Calculated properties

Crystal & System & Functional & Remark & Alloy formation energy referenced to the corresponding BeSiCS and ZnSiCS sheets [meV atom⁻¹] \\
\hline
BeZnSi₂C₂S₂ & 2D form & PBE+D3(BJ) & doubtful: it includes the strain energy of another functional's geometry & -8.174 \\